DFT results

1. CdZn2STe2 (#156): DFT (LDA) (remark: doubtful: it includes the strain energy of another functional's geometry) formation energy from the elements -0.48 eV/atom
2. HgSn3SbAs (#11): r2SCAN+SOC (remark: doubtful: it includes the strain energy of another functional's geometry) formation energy from the elements 0.05 eV/atom